{"compound": "InGa2BAs4", "space_group": "Cm", "system": "(010) surface, 3.9 Å film", "method": "HSE06 hybrid DFT", "surface energy γ [J/m^2]": 0.4}
{"compound": "CoPt₅Ni₄", "space_group": "P4/mmm", "system": "(110) surface plane, 5.7 Å slab", "method": "r2SCAN meta-GGA", "surface energy γ [J/m^2]": 2.3}
{"compound": "Na3GaI4", "space_group": "I4/mmm", "system": "(100) surface, 16.0 Å film", "method": "DFT (PBEsol)", "surface energy γ [J/m^2]": 0.1}
{"compound": "RaI4", "space_group": "P-1", "system": "(100) surface, 5.8 Å film", "method": "PET-MAD-S 1.6 (machine-learned potential)", "surface energy γ [J/m^2]": 0.2}
{"compound": "ZnAs₂", "space_group": "P4₃2₁2", "system": "(001) surface plane, 9.7 Å slab", "method": "PET-OMAD-S (machine-learned potential)", "surface energy γ [J/m^2]": 0.4}
{"compound": "NiAg8", "space_group": "I4/mmm", "system": "(110) surface, 12.0 Å film", "method": "DFT-LDA", "remark": "doubtful: it includes the strain energy of another functional's geometry", "surface energy γ [J/m^2]": 1.4}
{"compound": "TiCo", "space_group": "Cmcm", "system": "(001) surface plane, 4.0 Å slab", "method": "r2SCAN meta-GGA", "surface energy γ [J/m^2]": 2.3}
{"compound": "Li₄BaAs₂", "space_group": "R3̄m", "system": "(101̄1) surface plane, 11.4 Å slab", "method": "LAK", "remark": "doubtful: it includes the strain energy of another functional's geometry", "surface energy γ [J/m^2]": 0.5}
{"compound": "Cs2Cu2SSe", "space_group": "Amm2", "system": "(010) surface, 10.7 Å film", "method": "DFT (PBEsol)", "surface energy γ [J/m^2]": 0.3}
{"compound": "La₃Au₂Ag₃", "space_group": "P6̄2m", "system": "(101̄0) surface plane, 12.9 Å slab", "method": "HSE06 hybrid DFT", "remark": "doubtful: it includes the strain energy of another functional's geometry", "surface energy γ [J/m^2]": 1.1}
{"compound": "ordered Ta₀.₅Nb₀.₅W", "space_group": "P4/mmm", "system": "(110) surface plane, 6.8 Å slab", "method": "vdW-DF3-opt1", "remark": "doubtful: it includes the strain energy of another functional's geometry", "surface energy γ [J/m^2]": 3.2}
{"compound": "GaBN₂", "space_group": "P3m1", "system": "(112̄0) surface plane, 4.3 Å slab", "method": "AM05", "remark": "doubtful: it includes the strain energy of another functional's geometry", "surface energy γ [J/m^2]": 1.2}